First-principles data

low-density non-crystalline InGaZnO4 (mass density 4.75 g/cm³), O atom (bonded to 2 In and 2 Zn; 3.25 Å from the defect) at interstitial H (charge +1; as a hydroxyl; nearest metals Zn at 2.5 Å, In at 2.6 Å, Zn at 2.6 Å, In at 2.8 Å and In at 3.0 Å) / r2SCAN (remark: such values missed their lab check; a learned potential made the glass) / quadrupole coupling C_Q of ¹⁷O 3.06 MHz / field-gradient asymmetry η 0.64